With r²SCAN, we obtain for a neutral Bi vacancy (6-fold site) in ScBi3O6 (space group P21/c) (40-atom cell) a mean radial displacement of the defect's first coordination shell (positive outward) of 0.234 Å and a maximum atomic displacement in the host lattice of 1.145 Å.
With HSE03+SOC, we obtain for the (100) surface of Ca2CdBi2 (space group Cmc21) (9.5 Å film) a valence band maximum below the vacuum level of 3.71 eV.
With r²SCAN, we obtain for Ge substituting for Sb (site 3 of 3) in Al8As5Sb3 (space group P1) (1 in 6) a unit cell dimension a of 4.061 Å, a length of lattice vector b of 9.322 Å, a cell length c of 10.96 Å, an average of the 4 shortest interatomic distances from the doping site of 2.465 Å and an atomic volume change ΔΩ/Ω0 of -1.498 %.
With WC, we obtain for a thin film exposing the (10-10) face of Al3NiTi2 (approximately 9 Å thick, indexed in the ordered unit cell, with Cu on the outermost Al sites) a work function φ of 3.68 eV.
Calculations on monoclinic Ca2Hg2S7Zn3 (space group Cm, No. 8) with MACE-MPA-0 (machine-learned potential) yield a V/N of 25.0 Å³/atom.
Calculations on CdGeO3 (space group R-3c) with GGA-PBEsol yield an average electron effective mass of 0.18 m_0.
With r²SCAN, we obtain for In substituting for Sn (next to 4 Au and 2 Sb) in AuSn3Sb2 (space group I4/mmm) (1 in 15) a N(E) within ~0.4 eV of EF of 0.439 states/eV per atom.
Calculations on the (1 1 0) surface plane of tetragonal AgCu3 (space group P4/mmm, No. 123) (film 11.4 angstroms in thickness) with r²SCAN (remark: doubtful) yield a N(E) within ~0.2 eV of EF of 0.341 states/eV per atom.
Calculations on substitutional Br on the S site (BrS) in tetragonal GeNi5S2 (space group I4/mmm, No. 139) (substituted fraction x = 1/8) with r²SCAN (remark: doubtful: it includes the strain energy of another functional's geometry) yield a substitution energy of 0.55 eV.
With SevenNet-0 (machine-learned potential), we obtain for monoclinic Pd3SeTe3 (space group Cm, No. 8) (remark: doubtful: it relaxed to a cell whose proportions differ from the given one's by over 8%) an E_form of -0.37 eV per atom.
With r²SCAN, we obtain for the (101) surface of FeCo2Al3 (space group P4/mmm) (8.0 Å film) (remark: doubtful) a mean nearest-neighbor separation of 2.430 Å, a separation of the film's two opposite outermost atomic planes of 7.245 Å and a shortest nearest-neighbor distance of 2.391 Å.
With r2SCAN+SOC, we obtain for hexagonal C2PSbSc4 (space group P-6m2, No. 187) a N(E) within ~0.4 eV of EF of 0.218 states/eV per atom.